Computed values

We ran DD-PBE0 on HSE06 geometries on As on N's site next to Fe on Ga's site in wurtzite GaN in P63mc (charge -1, spin 2, about C1 symmetry, nucleus: Ga with 4 N at 1.90 to 1.96 Å, 3.27 Å from the atom with the most spin) and found that its e²qQ/h for ⁶⁹Ga is -16.6 MHz and its local spin population from Voronoi analysis is 0.006 electrons.